Computed values

| crystal | symmetry | functional | result |
|---|---|---|---|
| Sc3NiRh2Ga3 | P-62m | r2SCAN | average imaginary part of the interband relative permittivity (800–2500 nm) 41 |
| Hf2TcRu | Fm-3m | r2SCAN | D(EF) 0.54 per eV per atom |